{"formula": "ErSi on Ge(110)", "xc": "r²SCAN with HSE06 band edges", "remark": "4f levels left out", "n-SBH [eV]": 0.435, "p-SBH [eV]": 0.218}
{"formula": "Fm-3m Au(111) on Pna21 CdP2(100), fit 2", "xc": "r²SCAN+rVV10 with HSE06 band edges", "remark": "this method failed a lab check: a barrier's change between two metals on one substrate", "n-SBH [eV]": 1.31, "p-SBH [eV]": 0.806, "experiment": "Au on CdP2: Schottky barrier for electrons 1.17 eV (single crystal, 2e+16 carriers per cm³, n-type, metal deposited in vacuum, cleaved surface)"}
{"formula": "orthorhombic perovskite SrZrO3", "sg": "Pnma", "xc": "r²SCAN+rVV10", "r2SCAN+rVV10 work of adhesion Wad with Ag(111) [J/m^2]": 0.82, "γ_int with Ag(111) (r²SCAN+rVV10) [J/m^2]": 1.85, "wetting ratio with the silver (111) surface calculated using r2SCAN with the rVV10 van der Waals correction": 0.35}
{"formula": "Cr (110)/LiYF4 (112)", "xc": "r²SCAN+rVV10", "film–substrate separation [angstrom]": 1.80}
{"formula": "Mo0.75W0.25S2 on HfSSe", "xc": "r²SCAN+rVV10 with HSE06 band edges", "barrier height for electrons going from HfSSe to Mo0.75W0.25S2 [eV]": 0.689}
{"formula": "rhombohedral Th3N4 (0001)/cubic ZnSe (111)B interface, fit 2", "xc": "r²SCAN+rVV10", "separation work [J/m^2]": 1.28, "shortest nearest-neighbor distance across the interface [angstrom]": 1.87, "interface dipole [eV]": -0.305}
{"formula": "I41/amd ScPO4(110) on P3221 SiO2(10-10)", "xc": "r²SCAN+rVV10 with HSE06 band edges", "barrier height for holes going from ScPO4 to SiO2 [eV]": -0.712, "barrier height for electrons going from SiO2 to ScPO4 [eV]": -1.87}
{"formula": "Ga0.4375In0.5625As–In0.75Al0.25As0.5P0.5 heterointerface on AlP0.5Sb0.5(001)", "xc": "HSE06 + SOC", "barrier height for electrons going from Ga0.4375In0.5625As to In0.75Al0.25As0.5P0.5 [eV]": 0.409, "barrier height for holes going from Ga0.4375In0.5625As to In0.75Al0.25As0.5P0.5 [eV]": 0.366, "calculated energy gap of Ga0.4375In0.5625As [eV]": 0.629, "calculated energy gap of In0.75Al0.25As0.5P0.5 [eV]": 1.40}
{"formula": "W/CdS (0001) interface", "xc": "r2SCAN", "interfacial energy [J/m^2]": 1.35}
{"formula": "cubic ZnSe2 (100)/tetragonal ThOS (001)", "xc": "r²SCAN+rVV10 with HSE06 band edges", "barrier height for holes going from ZnSe2 to ThOS [eV]": 1.44, "barrier height for electrons going from ThOS to ZnSe2 [eV]": 1.25}
{"formula": "bcc Ta (110)/tetragonal Sr4P2O (001) stack, fit 3", "xc": "r²SCAN+rVV10 with HSE06 band edges", "remark": "this method failed a lab check: a barrier's change between two metals on one substrate", "n-SBH [eV]": -0.152, "p-SBH [eV]": 2.06}
{"formula": "P-62m SrAs(10-10) on Fm-3m PbTe(111)", "xc": "r²SCAN+rVV10 with HSE06 band edges", "barrier height for holes going from SrAs to PbTe [eV]": 0.0573, "barrier height for electrons going from PbTe to SrAs [eV]": 0.243}
{"formula": "rhombohedral LaAlO3 (11-20)/cubic InP (110)", "xc": "r²SCAN+rVV10 with HSE06 band edges", "barrier height for holes going from LaAlO3 to InP [eV]": -2.61, "barrier height for electrons going from InP to LaAlO3 [eV]": 1.25}
{"formula": "fcc Al (100)/cubic MnSe (100) interface", "xc": "r²SCAN+rVV10", "remark": "this method failed a lab check: work of separation", "separation work [J/m^2]": 0.754}
{"formula": "I4/mmm BaO2(001) on Pnma SrSnO3(010)", "xc": "r²SCAN+rVV10", "separation work [J/m^2]": 0.707, "shortest nearest-neighbor distance across the interface [angstrom]": 2.28, "interface dipole [eV]": -0.643}
{"formula": "fcc Al (111)/monoclinic Zn2V2O7 (110) stack", "xc": "r²SCAN+rVV10 with HSE06 band edges", "remark": "this method failed a lab check: a barrier's change between two metals on one substrate", "n-SBH [eV]": 0.346, "p-SBH [eV]": 3.11}
{"formula": "CrB-type TaB (010)/trigonal Ge2Sb2Te5 (0001) interface", "xc": "r²SCAN+rVV10", "remark": "this method failed a lab check: work of separation", "separation work [J/m^2]": 2.90}
{"formula": "Ia-3 La2O3(110) on P-43m Cu3TaS4(110)", "xc": "r²SCAN+rVV10", "shortest nearest-neighbor distance across the interface [angstrom]": 1.87}
{"formula": "rhombohedral ZnSnO3 (11-20)/monoclinic SrNb2O6 (010), fit 2", "xc": "r²SCAN+rVV10 with HSE06 band edges", "barrier height for holes going from ZnSnO3 to SrNb2O6 [eV]": -0.151, "barrier height for electrons going from SrNb2O6 to ZnSnO3 [eV]": -1.51}
{"formula": "tetragonal Ba2SnO4 (001)/TiO2 (100) [P42/mnm] interface, fit 2", "xc": "r²SCAN+rVV10", "separation work [J/m^2]": 0.382, "shortest nearest-neighbor distance across the interface [angstrom]": 2.83, "interface dipole [eV]": -1.51}
{"formula": "Fm-3m Ba2MgWO6(110) on F-43m ZnSe(110)", "xc": "r²SCAN+rVV10", "separation work [J/m^2]": 0.646, "shortest nearest-neighbor distance across the interface [angstrom]": 1.96, "interface dipole [eV]": -1.15}
{"formula": "Pm-3m LaPd3(111) on Pnma LaYO3(110), fit 2", "xc": "r²SCAN+rVV10", "shortest nearest-neighbor distance across the interface [angstrom]": 2.30, "interface dipole [eV]": 1.63}
{"formula": "fcc Co (100)/rhombohedral NaTmS2 (10-14) interface", "xc": "r²SCAN+rVV10", "shortest nearest-neighbor distance across the interface [angstrom]": 2.44, "interface dipole [eV]": 1.07}
{"formula": "Td-WTe2 (001)/orthorhombic LaYO3 (001) interface", "xc": "r²SCAN+rVV10", "remark": "this method failed a lab check: work of separation", "separation work [J/m^2]": 0.462}
{"formula": "cubic RuAl (100)/tetragonal Cu2ZnSiTe4 (001) stack", "xc": "r²SCAN+rVV10 with HSE06 band edges", "remark": "this method failed a lab check: a barrier's change between two metals on one substrate", "n-SBH [eV]": 0.202, "p-SBH [eV]": 0.676}
{"formula": "Ga0.25In0.75As–In0.375Al0.125Ga0.5As heterointerface on In0.5Al0.5As(001)", "xc": "HSE06 + SOC", "barrier height for electrons going from Ga0.25In0.75As to In0.375Al0.125Ga0.5As [eV]": 0.316, "barrier height for holes going from Ga0.25In0.75As to In0.375Al0.125Ga0.5As [eV]": 0.0967, "calculated energy gap of Ga0.25In0.75As [eV]": 0.450, "calculated energy gap of In0.375Al0.125Ga0.5As [eV]": 0.863}
{"formula": "Ga0.5In0.5P–In0.0625Al0.6875Ga0.25As0.125P0.875 heterointerface on GaAs(001)", "xc": "HSE06 + SOC", "barrier height for electrons going from Ga0.5In0.5P to In0.0625Al0.6875Ga0.25As0.125P0.875 [eV]": -0.255, "barrier height for holes going from Ga0.5In0.5P to In0.0625Al0.6875Ga0.25As0.125P0.875 [eV]": 0.195, "calculated energy gap of Ga0.5In0.5P [eV]": 1.94, "calculated energy gap of In0.0625Al0.6875Ga0.25As0.125P0.875 [eV]": 1.88}
{"formula": "tetragonal Nb3Si (110)/bcc W (110) interface", "xc": "r²SCAN+rVV10", "separation work [J/m^2]": 5.73, "shortest nearest-neighbor distance across the interface [angstrom]": 2.60, "junction contact potential [eV]": -0.644}
{"formula": "cubic TiN (100)/rhombohedral LiNbO3 (11-20) interface", "xc": "r²SCAN+rVV10", "remark": "this method failed a lab check: work of separation", "separation work [J/m^2]": 1.76}
{"formula": "cubic RuAl (100)/rock-salt MgO (100) interface", "xc": "r²SCAN+rVV10", "shortest nearest-neighbor distance across the interface [angstrom]": 2.22, "interface dipole [eV]": 1.43}
{"formula": "Au(111) on Ga2O3(010) (β-gallia structure)", "xc": "r²SCAN+rVV10", "film–substrate separation [angstrom]": 2.21}
{"formula": "Ni (001)/Ta-ended tungsten carbide-structured TaN (10−12)", "xc": "r²SCAN+rVV10", "ideal work of separation (W_sep) [J/m^2]": 4.70, "adhesion work (no more than twice the surface energy of the metal) [J/m^2]": 4.70, "contact angle (CA) [degrees]": 52.1, "film–substrate separation [angstrom]": 1.08}